Simulation summary

## IrCs2Cl4Br2 (I4/mmm, No. 139), (100) face, d_slab = 7.4 Å
DFT (LDA) results
average DOS within approximately ±0.2 eV of the Fermi level: 0.930 states/eV per atom
spin polarization near EF: -65.05 %
largest on-site spin moment: 0.557 μB

## IrCa4O6 (R-3c, No. 167), Ge atom occupying an O lattice site (GeO), 1 in every 24 substituted
DFT (r2SCAN) results
net magnetic moment of the simulation cell (spin only): 2 μB
largest on-site spin moment: 0.447 μB